A15 Ta₃Sb, neutral point defect Hᵢ, calculated in a cell of 32 atoms
functional: DFT (PBE)
electronic density of states near the Fermi level (within about 0.4 eV): 0.425 states/eV per atom

AlPN₂ (C2/m), 2D slab, 1-layer slab
functional: rev-vdW-DF2
calculated direct gap Eg,dir: 2.304 eV

Zn₄Be₂TeS₂Se₃ (Cm)
functional: PET-OMat-S (machine-learned potential)
mean atomic volume: 21.2 Å3/atom

ZnCdMgO₃ (P3m1), point defect Al_{Zn}, 1 of 4 replaced
functional: DFT (PBE)
calculated largest energy gap near the Fermi level: 0.849 eV
calculated energy of the lowest unoccupied state relative to the highest occupied state: 0.000 eV

Al₃CuAg (P3m1)
functional: EAM (force field)
remark: without LO-TO splitting
maximum zone-center phonon frequency (no LO-TO splitting): 288 cm^-1

Mg4HfZrO8 (C2/m)
functional: HSE06 hybrid DFT
calculated largest energy gap near the Fermi level: 5.694 eV
calculated energy of the lowest unoccupied state relative to the highest occupied state: 5.694 eV

Cu₃LiO₂ (R3̄m), neutral point defect v_{Li}, 24-atom cell, chemical potentials of the pure elements
functional: DFT (PBEsol)
formation enthalpy: 2.63 eV

CsCl-type ruthenium monosilicide (110) surface, 10.2 Å thick
functional: DFT (PBE)
remark: doubtful: it includes the strain energy of another functional's geometry
surface formation energy: 1.51 J m-2

Mg2SnZn3S3Se3 (P31m), (10-10) surface, 12.1 Å film
functional: DFT (PBE)
conduction band minimum below the vacuum level: 3.48 eV

SnHfO₄ (010) surface (Cmmm), 10.2 Å thick
functional: DFT-LDA
remark: doubtful: it includes the strain energy of another functional's geometry
surface formation energy: 1.59 J m-2

Mg2TiGeO6 (R3), neutral Mg vacancy (site 2 of 2), 40-atom cell
functional: DFT (PBE)
mean radial displacement of the defect's first coordination shell (positive outward): 0.137 angstrom
maximum host-atom displacement: 0.195 angstrom

AlTi₃Co₄ (Im3̄m), point defect Sn_{Al}, 1 of 4 replaced
functional: PET-OMat-S (machine-learned potential)
energy of substitution: 1.13 eV